First-principles data

## non-crystalline Ga2O3, O atom (bonded to 3 Ga; 3.24 Å from the defect) at interstitial H (charge +1; as a hydroxyl; nearest metals Ga at 2.3 Å, Ga at 2.4 Å, Ga at 2.4 Å, Ga at 2.8 Å and Ga at 3.0 Å)
r²SCAN results
remark: such values missed their lab check; a learned potential made the glass
quadrupole coupling C_Q of ¹⁷O: 5.93 MHz
field-gradient asymmetry η: 0.34

## amorphous indium gallium zinc oxide with an atomic ratio of In:Ga:Zn = 4:2:3, O atom (bonded to 3 In and 1 Ga; 2.76 Å from the defect) at an O vacancy holding one H (charge -1; as H on metal; the missing O was bonded to 3 In and 1 Zn; nearest metals In at 1.9 Å, In at 2.2 Å, In at 2.2 Å, In at 2.4 Å and Zn at 2.9 Å)
LAK on r2SCAN geometries results
remark: such values missed their lab check; a learned potential made the glass; it may ionize in a larger cell; metals trap two of the electrons, and in HSE06 such forms are almost never as stable as charge +1
quadrupole coupling C_Q of ¹⁷O: 1.84 MHz